{"compound": "nickel silicide Ni3Si", "space_group": "No. 221", "system": "Al at an interstitial site (Al_i)", "method": "PBEsol on r2SCAN geometries", "remark": "not checked against measurements; a lower, disordered structure isn't counted; it pushes an atom of Ni off its site", "E_sol(Al) vs. bulk Al [eV]": 3.04}